First-principles data

When cleavage along the (111) plane of boron monophosphide (BP) in F-43m (complementary B- and P-terminated surfaces, initial interplanar distance 1.96 Å at the cleavage plane) is calculated with DFT-r2SCAN, the traction (at a rigid opening of 0.15 Å) is 24.2 GPa, the traction (at a rigid opening of 0.3 Å) is 35.1 GPa, the traction (at a rigid opening of 0.45 Å) is 39.0 GPa, the traction (at a rigid opening of 0.53 Å) is 39.4 GPa, the traction (at a rigid opening of 0.6 Å) is 39.2 GPa and the traction (at a rigid opening of 0.8 Å) is 36.6 GPa.
We ran DFT-r2SCAN on (111) cleavage through a layer of substitutional Ge on Si sites in cobalt disilicide (CoSi2) in Fm-3m (fluorite prototype, 2.05 Ge/nm² or 1 per 4 primitive cells in the plane, uncharged cell, cleavage between planes with d = 1.53 Å, Si outermost on both fracture surfaces) and found that its traction (at a rigid opening of 0.25 Å) is 25.8 GPa, its traction (at a rigid opening of 0.41 Å) is 28.6 GPa, its traction (at a rigid opening of 0.45 Å) is 28.6 GPa, its traction (at a rigid opening of 0.65 Å) is 25.8 GPa, its traction (at a rigid opening of 0.9 Å) is 20.2 GPa and its traction (at a rigid opening of 1.4 Å) is 8.00 GPa.
When cleavage through a sheet of As on Fe sites in the (100) plane of Fe in Im-3m (3.22 As per nm² or 1 per 4 primitive cells of the plane, neutral cell, cut between atomic planes 1.39 Å apart) is calculated with DFT-PBEsol, the traction (at a rigid opening of 2.2 Å) is 8.14 GPa.
When cleavage through a sheet of Se on Ru sites in the (0001) plane of Ru in P63/mmc (3.95 Se per nm² or 1 per 4 primitive cells of the plane, neutral cell, cut between atomic planes 2.13 Å apart) is calculated with DFT-r2SCAN, the traction (at a rigid opening of 0.25 Å) is 24.3 GPa, the traction (at a rigid opening of 0.45 Å) is 28.7 GPa, the traction (at a rigid opening of 0.5 Å) is 28.8 GPa, the traction (at a rigid opening of 0.65 Å) is 28.0 GPa, the traction (at a rigid opening of 0.9 Å) is 24.5 GPa and the traction (at a rigid opening of 1.4 Å) is 15.5 GPa.
We ran DFT-r2SCAN on (100) cleavage through a layer of substitutional Ni on Ti sites in titanium(III) nitride (TiN) in Fm-3m (1 Ni per 4 primitive 2D cells (2.79 nm⁻²), neutral cell, cleavage plane between layers 2.12 Å apart, both faces expose Ti and N) and found that its traction (at a rigid opening of 2.2 Å) is 2.74 GPa.
When cleavage along the (11-20) plane of cobalt metal (Co) in P63/mmc (cleaved between atomic layers spaced 1.23 Å apart) is calculated with DFT-PBEsol, the traction (at a rigid opening of 0.15 Å) is 20.6 GPa, the traction (at a rigid opening of 0.3 Å) is 31.8 GPa, the traction (at a rigid opening of 0.45 Å) is 36.8 GPa, the traction (at a rigid opening of 0.56 Å) is 37.7 GPa, the traction (at a rigid opening of 0.6 Å) is 37.6 GPa and the traction (at a rigid opening of 0.8 Å) is 34.4 GPa.
We ran DFT-r2SCAN on cleavage on the (101) plane of SiO2 in P41212 (α-cristobalite structure, cut between atomic planes 0.43 Å apart, with O outermost on both sides) and found that its traction (at a rigid opening of 1.4 Å) is 15.7 GPa, its traction (at a rigid opening of 1.9 Å) is 4.92 GPa, its traction (at a rigid opening of 2.6 Å) is 1.31 GPa and its traction (at a rigid opening of 3.6 Å) is 0.21 GPa.